HSE06 predicts that the (001) facet of Ba2PbF6 [Immm, #71] (12.8 Å thick film) has a computed direct gap E_g,dir of 6.362 eV.
rev-vdW-DF2 gives substitutional cadmium on the tantalum site in 2H-tantalum disulphide (1 in every 8 substituted) (remark: doubtful: it includes the strain energy of another functional's geometry) a ΔE_sub of 4.25 eV.